Simulation summary

| Crystal | Symmetry | Case | Method | Remark | Result |
|---|---|---|---|---|---|
| gas-phase reaction Ru(MeCp)(dmpd) → Ru(MeCp) + dmpd | - | dmpd: 2,4-dimethylpentadienyl | ωB97M(2)//PBE0-D3(BJ) | not checked against measurements; far from the other functionals | bond dissociation enthalpy at 298 K 557.9 kJ/mol |
| rutile TiO2 | P42/mnm | As on O's site | HSE | this charge state isn't settled | distance from the As atom to its nearest neighbour, O (charge +5) 1.74 Å; displacement of the As atom from the lattice site (charge +5) 1.46 Å; distance from the As atom to its nearest neighbour, Ti (charge -1) 2.39 Å; displacement of the As atom from the lattice site (charge -1) 0.63 Å |
| amorphous form of InGaZnO4 | - | O atom (bonded to 1 In, 1 Ga and 1 Zn; 3.57 Å from the defect) at interstitial H (charge -1; as a hydroxyl; nearest metals Ga at 2.3 Å, Ga at 2.5 Å, Zn at 2.8 Å, In at 2.9 Å and In at 3.0 Å) | LAK on r2SCAN geometries | such values missed their lab check; a learned potential made the glass; it may ionize in a larger cell; metals trap two of the electrons, and in HSE06 such forms are almost never as stable as charge +1; includes a lasting rearrangement of the glass | quadrupole coupling C_Q of ¹⁷O 4.00 MHz |
| TaI3(ads) on nitrogen-terminated ε-TaN(10-11) | - | - | r2SCAN+rVV10//rev-vdW-DF2 | the same calculation in rev-vdW-DF2 missed its lab check; some starts fell apart, so it may be short-lived | adsorption energy (negative if bound) -6.89 eV; formation energy (against Ta(s), HI(g) and H2(g)) -6.82 eV |
| the gas-phase dissociation VBr4⁺ → VBr3⁺ + Br | - | - | ωB97M-V//ωB97X-D3(BJ) | not checked against measurements; unsure, as CCSD(T) disagrees; the double hybrid and the other functionals disagree | dissociation energy at 0 K 2.24 eV |
| gas-phase dissociative ionization e⁻ + SiF3(hfac) → SiF2(hfac) + F⁺ + 2 e⁻ | - | hfac: hexafluoroacetylacetonato | PBE0-D3(BJ)//ωB97X-D3(BJ) | not checked against measurements | thermochemical threshold energy at 0 K 21.64 eV |
| lithium niobate | R3c, rhombohedral | LiNbO3 prototype, fully relaxed shear in the (0001)[2-1-10] slip system | r²SCAN | - | lowest phonon frequency (of the zone-centre optical modes, negative if imaginary, at 14% shear strain) 3.93 THz |
| Ir(111) surface with a 1/4 ML (2×2) oxygen overlayer in fcc hollow sites | - | surface Ir atom (bonded to H and 9 Ir; 1.2 Å below the adsorbate-free surface's top heavy atom) beside intact adsorbed SiMe3(NHSiMe3), adsorbed at a surface density of 0.98 × 10¹⁴ per cm² | r2SCAN+rVV10 | - | bond length Ir-H 1.96 Å; shortest bond length Ir-Ir 2.71 Å; longest bond length Ir-Ir 2.73 Å |